Within r2SCAN+D3(BJ), orthorhombic phosphorus(III) fluoride (No. 40) (at 1 GPa) (remark: without LO-TO splitting) is found to have a highest Γ-point phonon frequency of 845 cm⁻¹.
monoclinic VNi (No. 11) (-0.8% uniaxial strain along [010]) was studied in SevenNet-l3i5 (machine-learned potential) (remark: without LO-TO splitting), where its highest Γ-point phonon frequency equals 281 cm⁻¹.
rhombohedral ZnSnS3 (No. 148) was studied in DFT-r2SCAN (remark: without LO-TO splitting), where its highest Γ-point phonon frequency equals 359 cm⁻¹.
tetragonal YIrGa5 (No. 123) was studied in DFT-PBEsol (remark: without LO-TO splitting), where its highest Γ-point phonon frequency equals 244 cm⁻¹.